DFT results

crystal & space group & case & functional & remark & result & observed \\
\hline
trigonal ZrSeTe & P3m1, No. 156 & two-dimensional crystal, 1 layer & DFT-LDA & - & E$_{vac}$ − E$_{F}$ 5.13 eV & - \\
FeMn & - & thin film exposing the (101) face, about 8 Å thick ({111} on the underlying cubic axes), with Pt for the outermost Mn & DFT (PBEsol) & doubtful: the cells may be in different spin or electronic states, so their differences needn't come from the stated change & E$_{vac}$ − E$_{F}$ 5.49 eV & - \\
B20 MnSi & - & - & DFT (PBEsol) & - & electronic DOS in a window of about ±0.2 eV centered on the Fermi energy 0.689 states/eV per atom; spin polarization P close to the Fermi level -34.79 %; maximum local spin moment 0.896 Bohr magnetons & ordered moment 0.4 μB (B20, for Mn, approximate, helical ordered state) \\
byströmite (MgSb$_{2}$O$_{6}$) & - & (100) slab, 9.4 Å film & r²SCAN+D4 & - & CBM depth below vacuum 6.26 eV & - \\
rhombohedral ordered In$_{0.5}$Ga$_{0.5}$Se$_{0.5}$Te$_{0.5}$ & R3m, No. 160 & two-dimensional crystal, 3 layers & SCAN & doubtful & ionization potential 5.42 eV & - \\
monoclinic ordered Hf$_{0.5}$Ti$_{0.5}$N & C2/m, No. 12 & - & PET-MAD-S 1.6 (machine-learned potential) & - & G$_{H}$ 141.3 GPa; VRH-averaged elastic modulus E 351.9 GPa; Poisson's ratio (Hill) 0.245; longitudinal wave velocity of the polycrystalline aggregate 6.505 km/s; polycrystalline transverse sound velocity 3.781 km/s; elastic-constant Debye temperature T$_{D}$ 567.1 K & - \\
rhombohedral ordered In$_{0.5}$Al$_{1.5}$O$_{3}$ & R3, No. 146 & - & DFT (PBE) & - & average ε$_{∞}$ 3.701 & - \\
cubic NiCu$_{3}$ & Pm$\bar{3}$m, No. 221 & - & PET-OMat-S (machine-learned potential) & - & volume 11.5 Å3/atom & - \\